At the r2SCAN+rVV10 level, triclinic Ag2Cl8CsSn [P-1] shows a VB1–VB2 splitting in the spin channel of the VBM of 0.10 eV. At the r²SCAN level, rhombohedral Ba2MgO12Te3 [R-3m] shows a number of electrons in occupied 2p states per O atom of 5.1 and an O 2p-band center vs. VBM (occupied states) of -2.42 eV.